Computed values

triclinic CeHf7O16 in P1; DFT (r2SCAN); gap slope with pressure: 19.4 meV/GPa; calculated gap slope with log volume: -4.09 eV; hydrostatic bulk modulus: 210 GPa
orthorhombic K2SrCu(NO2)6 in Fmmm; DFT (r2SCAN); mean electron mass: 39.00 m_e
hexagonal HfAg2Zn3 in P6/mmm; DFT (r2SCAN); unscreened plasma energy of free electrons: 4.64 eV; least unscreened plasma energy over polarisations: 3.95 eV; lowest plasmon: 10.34 eV; plasmonic quality −ε1/ε2 at 633 nm: 0.39; sunlight absorbed by an opaque piece: 38 %; daylight through a 10 nm film: 29 %
tetragonal HgCoCl4 in P-42c; hybrid DFT (HSE06); calculated least direct gap: 3.62 eV; calculated band gap with spin-orbit coupling: 3.32 eV
tetragonal ScZrAg4 in P4/mmm; DFT (r2SCAN); shear modulus: 37.0 GPa; Young's modulus: 99.8 GPa; Poisson ratio: 0.35; density: 8.40 g/cm³; hydrostatic bulk modulus: 110 GPa; universal anisotropy index: 5.8
orthorhombic CH4CsN3 in Pnma; hybrid DFT (HSE06); calculated band gap: 5.5 eV
Sc3Rh2Ga3Ge in P-62m; DFT (r2SCAN); unscreened plasma energy of free electrons: 3.55 eV; least unscreened plasma energy over polarisations: 3.37 eV; lowest plasmon: 14.84 eV; sunlight absorbed by an opaque piece: 43 %; daylight through a 10 nm film: 21 %; width of hyperbolic range: 0.00 eV
rhombohedral Hf4Co3Rh in R-3m; DFT (r2SCAN); electrons per atom (filled shells, Hf 5d): 3.1; band centre from the Fermi level (filled shells, Hf 5d): -2.77 eV; electrons per atom (filled shells, Co 3d): 7.7; band centre from the Fermi level (filled shells, Co 3d): -2.59 eV; electrons per atom (filled shells, Rh 4d): 8.2; band centre from the Fermi level (filled shells, Rh 4d): -3.66 eV
orthorhombic CaIrIn2Ga2 in Pmma, Mössbauer signal from 193Ir nuclei; DFT (r2SCAN); isomer shift against Ir metal (Ir): -0.15 mm/s
tetragonal Ba5Cu2In in I4/mcm; DFT (r2SCAN); reflectance (450 nm): 43 %; reflectance (550 nm): 57 %; reflectance (633 nm): 56 %; reflectance (650 nm): 56 %
hexagonal CeMgTl in P-62m; DFT (r2SCAN); largest spin moment within a sphere: 1.09 μB
rhombohedral Rh3Zn2Si2 in R-3m; DFT (r2SCAN); resistivity times mean free path along worst axis: 20.2 ×10⁻¹⁶ Ω m²
monoclinic GdYI6 in C2; r²SCAN+rVV10; mean Bader charge (Gd): 1.88 e; mean Bader charge (Y): 1.97 e; mean Bader charge (I): -0.64 e
tetragonal NiNbO4 in I41md; r²SCAN+U; electrons per atom (filled shells, Ni 3d): 8.0; band centre from the valence band top (filled shells, Ni 3d): -3.37 eV; electrons per atom (filled shells, Nb 4d): 2.4; band centre from the valence band top (filled shells, Nb 4d): -4.10 eV; electrons per atom (filled shells, O 2p): 4.9; band centre from the valence band top (filled shells, O 2p): -2.88 eV
monoclinic SrPd3Bi2 in C2/m; DFT (r2SCAN); width of hyperbolic range: 0.00 eV; mean interband ε2 from 800 to 2500 nm: 29
hexagonal HfTa6Sn6 in P6/mmm, Mössbauer signal from 119Sn nuclei; DFT (r2SCAN); mean isomer shift against CaSnO3 or SnO2: 1.68 mm/s
tetragonal Mn2CuAl in P4mm; DFT (r2SCAN); states at the Fermi level per eV per atom of its element (Mn 3d): 0.50; states at the Fermi level per eV per atom of its element (Cu 3d): 0.068; states at the Fermi level per eV per atom of its element (Al 3p): 0.19
hexagonal Mg6CrN5 in P63/mcm; DFT (r2SCAN) (remark: elastically unstable); density: 3.00 g/cm³
rhombohedral Zr2IrZn16 in R3m; DFT (r2SCAN); volume: 15 Å³/atom
monoclinic Cr2NiIr2 in C2/m; DFT (r2SCAN); resistivity times mean free path along worst axis: 20.1 ×10⁻¹⁶ Ω m²
orthorhombic Li(NH3)2NH2 in C2221; r²SCAN+rVV10; field gradient Vzz (Li): -0.21 ×10²¹ V/m²; field gradient's asymmetry (Li): 0.42; quadrupole coupling size (Li): 0.200 MHz; highest NQR line (Li): 0.103 MHz
tetragonal Hf2SiAs3 in P-4m2; DFT (r2SCAN); energy of formation: -0.8 eV/atom
orthorhombic CrPO4 in Pnma; r²SCAN+U; electron density of states mass: 18 m_e; effective density of conduction states at 300 K: 1.9e+21 per cm³; distance to the next conduction band of its spin: 0.00 eV; hole mass: 6.8 m_e; hole density of states mass: 9.5 m_e; effective density of valence states at 300 K: 7.3e+20 per cm³
Sn2TeS in Pmc21; r²SCAN+rVV10; elastic constant (C11): 71.8 GPa; elastic constant (C12): 29.2 GPa; elastic constant (C13): 12.2 GPa; elastic constant (C22): 34.5 GPa; elastic constant (C23): 14.6 GPa; elastic constant (C33): 57.9 GPa